Crystal & Space group & Case & Functional & Remark & Surface energy [J/m2] \\
\hline
beryllium telluride & #216 & (110) surface plane, 17.8 Å thick film & GGA-PBEsol & - & 0.5 \\
PbZnS₂ & #160 & (112̄0) surface plane, 3.9 Å thick film & PET-MAD-S 1.6 (machine-learned potential) & - & 0.3 \\
cadmium telluride & - & (110) surface plane, 11.4 Å thick film & r2SCAN meta-GGA & doubtful: it includes the strain energy of another functional's geometry & 0.3 \\
ScAlN₂ & #123 & (110) surface plane, 12.9 Å thick film & SevenNet-l3i5 (machine-learned potential) & - & 0.8 \\